DFT results

formula & case & method & remark & O 1s core-level binding energy shift relative to the O average in the defect-free film [eV] \\
\hline
InGaZnO$_4$ in the amorphous phase & O atom (neighbours Ga at 1.95 Å (which has 3 O), Ga at 1.96 Å (5 O), In at 2.06 Å (4 O); 2.37 Å from the defect) at an O vacancy (charge 0; the missing O was bonded to 2 In, 1 Ga and 1 Zn; nearest metals Ga at 1.4 Å, In at 2.0 Å, Zn at 2.5 Å, In at 2.7 Å and Zn at 3.2 Å) & LAK ΔSCF on r2SCAN geometries & not checked against measurements; a learned potential made the glass & -0.20 \\